First-principles data

Calculations on the etch step (*N)2(*NH)Si(NH2) + HF(g) + H2O(g) → (*N)2(*NH)SiF + H2O(g) + NH3(g) (HF replacing NH2, with H2O as the proton's relay) on beta-Si3N4 (0001) surface bearing 6.0 NH2 and 6.0 NH per nm² (in-plane supercell area: 1.50 nm2) with RPBE//r²SCAN+rVV10 (remark: r2SCAN+rVV10 missed its lab check on barriers; a lower path may exist) yield an activation energy from the adsorbed state of 1.27 eV, an E_TS relative to the separated reactants of 0.59 eV and an energy barrier of the back reaction from the adsorbed products of 1.98 eV.
With r²SCAN + Kubo-Greenwood on PBEsol geometries, we obtain for antisite disorder in PtAl2 [Fm-3m] (long-range order parameter 0.74, where 1 is ordered and 0 random, atoms at rest, averaged over directions) (remark: not checked against measurements; spin-orbit coupling, which is left out, would probably raise it) a ρ_0 of 44.2 micro-ohm cm.
Calculations on Mg on B's site next to Si on B's site in BN [F-43m] (charge +1, spin 1/2, about Cs symmetry, nucleus: N with 4 B at 1.56 to 1.57 Å, 2.32 Å from the atom with the most spin) with PBEsol on HSE06 geometries yield a ¹⁴N Fermi contact hyperfine constant of 2.91 MHz, a nitrogen-14 anisotropic hyperfine parameter (A∥ − a)/2 of 3.30 MHz, a ¹⁴N nuclear quadrupole coupling constant of 0.41 MHz and a Voronoi atomic spin population ρ of 0.052 electrons.
With r²SCAN, we obtain for one impact of a neutral 25 eV Ar atom on initially adsorbate-free p(2×2) asymmetric-dimer Si(100) slab with F added at an areal density of 16.9 nm⁻² (normal incidence, aim point 0.1 Å from the highest-lying Si, line–atom distances 1.43 Å (F, 0.7 Å above top) and 1.53 Å (F, 0.7 Å above top), 0 K slab) (remark: not checked against measurements; one trajectory, not a mean) a total-energy difference, final state (relaxed slab, departed species at rest) minus initial state (undisturbed slab, free projectile) of 4.37 eV.
Calculations on the intermediate in the aqueous cleavage of the Ge-Ge bond of GeH(GeH3)2-GeH3 (a cluster model of germanium) by OH⁻ with N(CH3)4⁺ (3 further explicit waters, etchant at 1 mol/L, its parts already together, direct path with no adduct; at this point: with the bond broken and a new group on the center) with B3LYP-D4/C-PCM yield a Ge-Ge bond distance (bond to the leaving group) of 4.376 Å, an interatomic distance between Ge and O in the new bond of 1.846 Å and an angle subtended at the central atom by the added group and the leaving group of 45 °.
With HISS, we obtain for a F-on-C substitution neighboring a vacant C site in 4H-CSi (hexagonal and quasi-cubic C sites, net spin 1 μB at charge +2 and 0 μB at charge +1, metastable configuration at charge +2) (remark: it has rearranged away from the named sites; such barriers missed their lab check, and real ones can be far lower) a Marcus-theory energy barrier to electron capture, initial charge +2 of 1.32 eV and a ΔE_b for h⁺ capture (Marcus), initial charge state +1 of 0.03 eV.
Calculations on the Al(C2H5)3* → Al(C2H5)2* + C2H5* step on a mixed Al/Co-terminated CoAl(110) slab carrying 4.4 co-adsorbed C2H5 per nm² beforehand (periodic surface cell of 0.91 square nanometres) with rev-vdW-DF2 (remark: this method missed its lab check on clean surfaces' barriers; an adsorbed state may be short-lived; it may split as it lands; the layer rearranges into a higher form than its reference, and a lower one may exist; getting through the layer probably has a higher barrier) yield a forward activation barrier from the adsorbed reactant of 0.58 eV.
Calculations on the Sb adatom on single-layer 1T-PtS2 with rev-vdW-DF2 (remark: the same calculation in r2SCAN+rVV10 missed its lab check on barriers; functionals disagree on its spin) yield a lowest hopping diffusion barrier of 0.025 eV.
With PBEsol on HSE06 geometries, we obtain for a N-on-O substitution neighboring a Si-on-Al substitution in sapphire (Al2O3) (charge -1, spin 1/2, about C1 symmetry, nucleus: O with 3 Al at 1.78 to 1.90 Å, 2.36 Å from the atom with the most spin) (remark: this charge is never the stable one) an isotropic ¹⁷O hyperfine constant A_iso of -70.7 MHz, an axial component of the ¹⁷O hyperfine tensor, (A∥ − A_iso)/2 of -8.69 MHz, an e²qQ/h for ¹⁷O of 2.12 MHz and a Voronoi atomic spin population ρ of 0.069 electrons.
Calculations on one excess Be atom in methyl-terminated silicate glass (SiCOH) having 2 methyl groups per 3 Si atoms (E_F = E_g/2 above the VBM) with DD-PBE0 on r²SCAN geometries (remark: not checked against measurements; the glass is a bond-switching model; no lower charge was tried) yield a lowest-energy charge state of 2 e.
Calculations on a B-on-Ga substitution neighboring a Zn-on-Ga substitution in zinc-blende AsGa (charge -1, atom: Zn with 4 As at 2.44 to 2.47 Å, part of the defect) with r²SCAN ΔSCF (remark: such values missed their lab check, which had only other elements; one k-point can split like atoms by about 0.3 eV) yield a Zn 2p core-level binding energy shift relative to substitutional Zn on the Ga site in charge state -1 of 0.03 eV, a Zn 2p BE shift due to initial-state effects, relative to the Zn-on-Ga defect at q = -1 of 0.02 eV and a core-hole screening contribution to the Zn 2p binding-energy shift with respect to substitutional Zn_Ga with charge -1 of 0.01 eV.
Calculations on an O atom (bonded to 4 In; 3.87 Å from the defect) at interstitial H (charge +1; as a hydroxyl; nearest metals Zn at 2.3 Å, In at 2.4 Å, In at 2.4 Å, In at 2.6 Å and In at 3.7 Å) in indium zinc oxide (amorphous, 5 In per 1 Zn) with r²SCAN (remark: not checked against measurements; a learned potential made the glass; without the cell's charged background, about 0.2 eV higher per unit of positive charge; with the core hole its sign may differ) yield an initial-state oxygen 1s core-electron binding energy minus its mean value in the film without defects of 0.53 eV and an initial-state chemical shift of the O 1s XPS binding energy from the same atom's defect-free value of 0.11 eV.
With r²SCAN on HSE06 geometries, we obtain for an Al-on-Zr substitution neighboring a C-on-O substitution in monoclinic O2Zr (charge 0, spin 1/2, on the O site with 3 Zr at a mean 2.09 Å, about C1 symmetry, nucleus: O with 3 Zr at 2.03 to 2.17 Å, 2.98 Å from the atom with the most spin) (remark: this charge is never the stable one; in a test radical the isotropic part was over 25% off the all-electron value) an isotropic ¹⁷O hyperfine constant A_iso of -8.65 MHz and an axial component of the ¹⁷O hyperfine tensor, (A∥ − A_iso)/2 of -2.79 MHz.
Calculations on an O atom (bonded to 3 In; to 3 In and 1 Zn without the defect; 2.70 Å from the defect) at an O vacancy holding two H (charge +2; as one H on metal and a hydroxyl; the missing O was bonded to 4 In; nearest metals In at 2.1 Å, In at 2.3 Å, In at 2.3 Å, In at 2.6 Å and Ga at 3.5 Å) in amorphous In-Ga-Zn oxide (In:Ga:Zn = 3:1:2) with HSE06 on r²SCAN geometries (remark: such values missed their lab check; a learned potential made the glass) yield an oxygen-17 quadrupolar coupling C_Q of 4.11 MHz.
Calculations on a regular Si-Si bond near the interface of SiO2 on relaxed Si0.75Ge0.25(001) (0.7 Å from interface 2 on the Si0.75Ge0.25 side, at a site with 1 O and 3 Si nearest neighbours) with HSE (remark: one site in one model; shallow levels aren't counted) yield a stable charge from the valence band maximum to the conduction band minimum of Si0.75Ge0.25 of 0.00 e.
With LAK with a full core hole on r²SCAN geometries, we obtain for an O atom (neighbours Zn at 1.91 Å (which has 3 O), Ga at 1.93 Å (4 O), Zn at 2.12 Å (4 O), In at 2.26 Å (5 O); 2.48 Å from the defect) at an O vacancy (charge +2; the missing O was bonded to 2 In and 1 Zn; nearest metals In at 2.2 Å, In at 2.4 Å, Zn at 2.6 Å, Zn at 3.7 Å and Zn at 3.7 Å) in amorphous InGaZnO4 with a low mass density of 5.53 g cm⁻³ (broadened by 1 eV, energy scale aligned to the experimental peak of ZnO) (remark: not checked against measurements; a learned potential made the glass) a σ_peak (O K-edge absorption, 1st of 2 peaks) of 1.31 Mb and a cross section at the 2nd of 2 maxima in the O K-edge NEXAFS of 0.74 Mb.